DFT results

Task: estimate the RPBE on r2SCAN geometries result for Y_Ti in orthorhombic TiSi in Pnma, orthorhombic (remark: not checked against measurements).
Answer: solution energy (against bulk Y and bulk Ti) 1.03 eV

Task: estimate the harmonic transition-state theory on r2SCAN+rVV10//rev-vdW-DF2 result for the reaction Ni(cyclo[CCHCHCHCH])(Cp)* → Ni(Cp)* + cyclo[CCHCHCHCH]* on Al/Ni-terminated NiAl(110) (remark: the same calculation in rev-vdW-DF2 missed its lab check on barriers; an adsorbate's ring lies on the surface, and has nearly left its metal; the saddle has no imaginary mode on a rigid slab).
Answer: log10 of the forward rate constant in s⁻¹ (200 °C) 7.0, log10 of the forward rate constant in s⁻¹ (300 °C) 8.0 and log10 of the forward rate constant in s⁻¹ (400 °C) 8.7